First-principles data

| compound | system | functional | remark | d_C-H [Å] | d_C-N [Å] | r(C-C) [Å] | vertical offset Δz from the highest non-H atom of the pre-adsorption surface [Å] |
|---|---|---|---|---|---|---|---|
| a-SiO₂ with OH coverage of 4.1 nm⁻² | C atom (in a molecule with no bond to the surface; bonded to 2 H, N and C; one of 2 alike) of intact adsorbed trimethyl(pyrrolidino)silane, θ = 0.69 nm⁻² | r²SCAN+rVV10 | one small patch, and a learned potential made the glass; the surface is metastable, as it has a lower form; at best metastable, as a reacted form is lower | 1.09 | 1.50 | 1.54 | -0.1 |